orthorhombic CaCu$_{2}$O$_{3}$ [Pmmn], Cl atom occupying an O lattice site (4-fold site), 1-in-24 replacement by TASK → DOS near E$_{F}$ (about ±0.4 eV) 0.262 states/eV per atom
trigonal AuCuInSn$_{3}$ [P3m1], Ga atom occupying a Sn lattice site (site 4 of 6), 1-in-18 replacement by HSE12s → DOS near E$_{F}$ (about ±0.4 eV) 0.339 states/eV per atom